{"compound": "tetragonal AgAu₄Zn₄", "space_group": "I4/m", "method": "r2SCAN", "bare intraband plasma frequency ħω_p [eV]": 7.72, "lowest principal unscreened plasma frequency [eV]": 7.57, "−ε′/ε″ (633 nm)": 1.3, "αs (opaque sample) [%]": 19, "luminous transmittance T_lum for a 10 nm thin film [%]": 29, "width of the energy range where the principal components of Re ε differ in sign [eV]": 0.00}